Calculated properties

At the r2SCAN level, NaNd2RuO6 (P21/c, No. 14) shows a number of electrons in occupied 5d states per Nd atom of 1.2, a mean energy of the filled neodymium 5d states measured from the valence band edge of -3.03 eV, a number of electrons in occupied 4d states per Ru atom of 5.5, a mean energy of the filled ruthenium 4d states measured from the valence band edge of -4.12 eV, a number of electrons in occupied 2p states per O atom of 4.9 and a mean energy of the filled oxygen 2p states measured from the valence band edge of -2.50 eV.
According to r2SCAN+U, CaMg30NiO32 (P4/mmm, No. 123) has a m*_DOS (electrons) of 10 m0, an effective density of states in the conduction band at 300 K of 8.5e+20 cm⁻³, an energy offset of the next same-spin conduction band of 0.04 eV, an energy separation to the opposite-spin conduction band minimum of 0.76 eV, an effective mass (holes) of 8.6 m0 and a density-of-states mass m_d* for holes of 4.3 m0.
According to r2SCAN, Sr2GdBiO6 (P21/c, No. 14) has an E_form of -2.63 eV atom⁻¹.
According to HSE06, YScO3 (Imma, No. 74) has a calculated smallest direct gap of 5.22 eV and a calculated E_g (with SOC) of 5.22 eV. Experiment gives YScO3 (phase not stated) a band gap of 5.8 eV (film, co-sputtered on Ge).
According to r2SCAN, LiLa2MnSe5 (Cmc21) has an average partial charge on lithium by Bader partitioning of 0.89 e, an average partial charge on lanthanum by Bader partitioning of 1.86 e, an average partial charge on manganese by Bader partitioning of 1.11 e and an average partial charge on selenium by Bader partitioning of -1.14 e.
According to r2SCAN, Li2Zr2Ir2SnGe (P-4m2) has an E_form of -0.83 eV atom⁻¹.
According to r2SCAN, NiPd4Al5 (P4/mmm) (remark: metallic, and in good metals electrons carry most of the heat) has a κ_el at 300 K from the Wiedemann–Franz relation of 92 W m-1 K-1, a bulk-to-shear modulus ratio of 2.71, a speed of sound (longitudinal) of 5.86 km s⁻¹, a shear-wave speed c_s of 2.91 km s⁻¹, an average sound velocity of 3.27 km s⁻¹, a Debye temperature T_D of 407 K and a minimal lattice thermal conductivity (k_min) of 1.1 W m-1 K-1.
At the r2SCAN level, Sc3MgFe (Pmma, No. 51) shows a V_zz at the Mg nucleus of 0.63 ×10²¹ V/m², an electric field gradient asymmetry η at the magnesium nucleus of 0.48, a magnitude of C_Q(Mg) of 3.02 MHz, a highest pure quadrupole resonance frequency of magnesium of 0.871 MHz, a V_zz at the Fe nucleus of 4.41 ×10²¹ V/m² and an electric field gradient asymmetry η at the iron nucleus of 0.45.